We ran r²SCAN on a TaNb2N3(010) slab (space group Cm, No. 8) (thickness t = 7.3 Å) (remark: doubtful: it includes the strain energy of another functional's geometry) and found that its E_surf is 3.27 J m⁻².

When a GaAlN2(110) slab (space group P4/mmm, No. 123) (thickness t = 8.3 Å) is calculated with GGA-PBEsol, the E_surf is 1.24 J m⁻².

When a hexagonal FeTe(10-10) slab (space group P63/mmc, No. 194) (thickness t = 10.7 Å) is calculated with DFT-LDA (remark: doubtful: it includes the strain energy of another functional's geometry), the E_surf is 0.99 J m⁻².

When the (111) surface of In (space group Im-3m) (8.8 Å film) is calculated with GGA-PBEsol (remark: doubtful: it includes the strain energy of another functional's geometry), the E_surf is 0.47 J m⁻². Experiment gives In (phase not stated) a mean surface energy of 0.674 J/m² (high temperature, printed temperature unit doubtful).

When a B1 PbTe(110) slab (thickness t = 18.2 Å) is calculated with r2SCAN+rVV10 (remark: doubtful: it includes the strain energy of another functional's geometry), the E_surf is 0.47 J m⁻².

When a MoPt2-type VNi2(110) slab (thickness t = 10.2 Å) is calculated with PET-OMat-S (machine-learned potential), the E_surf is 2.33 J m⁻².

When a rutile VO2(001) slab (space group P42/mnm, No. 136) (thickness t = 4.2 Å) is calculated with SevenNet-0 (machine-learned potential), the E_surf is 1.42 J m⁻².

When the (001) surface of V2B3 (space group Cmcm) (10.4 Å film) is calculated with GGA-PBE, the E_surf is 3.65 J m⁻².

When a rock-salt SnTe(001) slab (space group Fm-3m, No. 225) (thickness t = 12.6 Å) is calculated with GGA-PBEsol, the E_surf is 0.23 J m⁻².

We ran PET-OMat-S (machine-learned potential) on the (010) surface of Ge2STe (space group Cm) (6.0 Å film) and found that its E_surf is 0.32 J m⁻².

When a CoFe2(010) slab (space group Cmmm, No. 65) (thickness t = 5.9 Å) is calculated with DFT-LDA, the E_surf is 2.93 J m⁻².

When a PbMgSSe(11-20) slab (space group R3m, No. 160) (thickness t = 8.0 Å) is calculated with rSCAN (remark: doubtful: it includes the strain energy of another functional's geometry), the E_surf is 0.38 J m⁻².